Crystal	Symmetry	Case	Method	Remark	Result
LaPdZnGe2	I-4m2	neutral Ge vacancy, 25-atom cell	r2SCAN+SOC	-	density of states N(E) averaged over approximately E_F ± 0.4 eV 0.367 states/eV per atom
Ti5VN3	Cmmm	O_N (site 4 of 4), substitution level 1/12	SOGGA11	-	density of states N(E) averaged over approximately E_F ± 0.4 eV 0.594 states/eV per atom
Mg7InSn2	I4/mmm	-	HSE06	-	density of states N(E) averaged over approximately E_F ± 0.4 eV 0.198 states/eV per atom
Nb8Pd	I4/mmm	-	r2SCAN+SOC	-	density of states N(E) averaged over approximately E_F ± 0.4 eV 0.880 states/eV per atom
ZrNi2Si2	I4/mmm	Co_Ni, substitution level 1/10	GGA-PBEsol	-	density of states N(E) averaged over approximately E_F ± 0.4 eV 0.626 states/eV per atom; near-E_F spin polarization -0.55 %; net spin magnetisation per cell 0.264 μ_B; maximum spin magnetic moment on a single atom 0.129 μ_B
TaRhCu2	I-4m2	neutral Ta vacancy, 36-atom cell	BLYP	-	density of states N(E) averaged over approximately E_F ± 0.4 eV 0.473 states/eV per atom
Au4Ag3Cd2	C2/m	-	HSE06	doubtful	density of states N(E) averaged over approximately E_F ± 0.4 eV 0.214 states/eV per atom
BaIrO5	P-1	-	GGA-PBEsol	-	density of states N(E) averaged over approximately E_F ± 0.4 eV 0.577 states/eV per atom; Voigt–Reuss–Hill shear modulus 27.50 GPa; polycrystalline Young's modulus (Hill) 71.47 GPa; polycrystalline Poisson's ratio ν (Hill average) 0.299; longitudinal acoustic velocity (polycrystalline average) 3.652 km s⁻¹; S-wave velocity of the polycrystalline material 1.954 km s⁻¹
Y2Rh4AlGe3	P-4m2	Au_Rh (site 1 of 3), Au doping level: 12.5%	HSE06	-	density of states N(E) averaged over approximately E_F ± 0.4 eV 0.474 states/eV per atom
PdGeTe	P213	neutral Ge-on-Pd antisite, 24-atom cell	OFR2	-	density of states N(E) averaged over approximately E_F ± 0.4 eV 0.351 states/eV per atom
Zr5S4	I4/m	-	r²SCAN	-	density of states N(E) averaged over approximately E_F ± 0.4 eV 0.629 states/eV per atom
Ir3Fe4	I4/mmm	-	r²SCAN	-	density of states N(E) averaged over approximately E_F ± 0.4 eV 0.710 states/eV per atom; near-E_F spin polarization -3.32 %; maximum spin magnetic moment on a single atom 3.133 μ_B
TaNbAgS4	-	sheet	r²SCAN	-	density of states N(E) averaged over approximately E_F ± 0.4 eV 0.404 states/eV per atom
BaPdGa	P63/mmc	Sr substituting for Ba, 25% Sr	GGA-PBEsol	-	density of states N(E) averaged over approximately E_F ± 0.4 eV 0.723 states/eV per atom
UAsSb	P4/nmm	-	r²SCAN	-	density of states N(E) averaged over approximately E_F ± 0.4 eV 0.905 states/eV per atom; maximum spin magnetic moment on a single atom 1.994 μ_B
Ba9In4N	P-1	-	HSE06	-	density of states N(E) averaged over approximately E_F ± 0.4 eV 0.873 states/eV per atom